According to r²SCAN-D4//ωB97X-D3(BJ), the gas-phase ion-pair formation e⁻ + EtOH → CH3CHOH⁺ + H⁻ + e⁻ (parent molecule: ethanol) (remark: not checked against measurements) has a 0 K thermochemical threshold energy of 9.88 eV.